Computed values

Compound & System & Method & Remark & Result \\
\hline
N-decorated V_O near the interface between Al$_{2}$O$_{3}$ and Al$_{0.25}$Ga$_{0.75}$N(0001) & a-Al$_{2}$O$_{3}$/Al$_{0.25}$Ga$_{0.75}$N(0001) Ga-face, interface 1, 0.8 Å into the a-Al$_{2}$O$_{3}$ & HISS & one site in one model; the glass itself may hold the carrier; the same calculation in HSE06 missed its lab check & transition level above valence band of Al0.25Ga0.75N (+3/+2) 0.62 eV \\
Ga dangling bond (backed by three N) with the Ga replaced by Ge, near the interface of SiO$_{2}$ on the polar faces of Al$_{0.25}$Ga$_{0.75}$N & within Al$_{0.25}$Ga$_{0.75}$N at 0.6 Å from interface 1, formed by SiO$_{2}$ and the metal-polar (0001) surface of Al$_{0.25}$Ga$_{0.75}$N & HISS & one site in one model; a metastable level in HSE06; includes a wider rearrangement of the stack; the carrier is trapped on other atoms nearby; the same calculation in HSE06 missed its lab check & transition level above valence band of Al0.25Ga0.75N (0/-1) 4.49 eV \\
an N dangling bond (backed by two Si and one Ga) with added F near the interface of Si3N4 on the polar faces of Al0.25Ga0.75N & 1.1 Å into the amorphous Si3N4 from interface 1, the metal face, (0001), of Al0.25Ga0.75N against Si3N4 & HISS & one site in one model; a lower structure may be missing; the passivant doesn't stay bonded at the defect; the defect moves or rebonds away from this site; the same calculation in HSE06 missed its lab check & transition level above valence band of Al0.25Ga0.75N (-1/-2) 2.86 eV \\